Simulation summary

ωB97M-V//ωB97X-D3(BJ) predicts that the product complex of the gas-phase ligand exchange Cu(P(CH3)3)(acac) + SiH2Cl2 → Cu(P(CH3)3)Cl + SiH2ClOC(CH3)(CHC(CH3)(O)) (singlet; acac: acetylacetonate) (remark: not checked against measurements) has an enthalpy change from the free reactants at 298 K of -94.5 kJ mol⁻¹.

PW6B95-D3(BJ)//ωB97X-D3(BJ) gives an intermediate of the gas-phase ligand exchange NbI5 + TiCl4 → NbClI4 + TiCl3I (singlet, with both the old and the new bonds) (remark: not checked against measurements) an enthalpy change from the free reactants at 298 K of -44.0 kJ mol⁻¹.

ωB97M-V//ωB97X-D3(BJ) gives the MoI4···SiCl2 reactant complex on the gas-phase insertion pathway to Mo(SiCl2I)I3 (spin multiplicity 3) (remark: not checked against measurements) an enthalpy change from the free reactants at 298 K of -24.3 kJ mol⁻¹.

PBE0-D3(BJ)//ωB97X-D3(BJ) predicts that the pre-reaction complex of the gas-phase protolysis TaBr4F + HF → TaBr3F2 + HBr (S = 0) (remark: not checked against measurements) has an enthalpy change from the free reactants at 298 K of -22.9 kJ mol⁻¹.